V_In close to the interface of HfO₂ and In-terminated InAs(001), 1.0 Å into the InAs from interface 2, the lower cation-terminated (001) face of InAs against HfO2, at a site bonded to 2 As + 2 O
functional: HSE06
remark: one site in one model; one charge is only metastable; the defect moves or rebonds away from this site; this method missed its lab check
(+3/+1) charge transition level above the a-HfO₂ VBM: 2.43 eV
thermodynamic transition level (+3/+1), energy below the conduction band minimum of amorphous HfO₂: 3.12 eV
ε(+1/0) − E_VBM, InAs: 0.98 eV
E_C − E_t (+1/0, InAs): -0.73 eV
(+1/0) charge transition level above the a-HfO₂ VBM: 3.13 eV
thermodynamic transition level (+1/0), energy below the conduction band minimum of amorphous HfO₂: 2.43 eV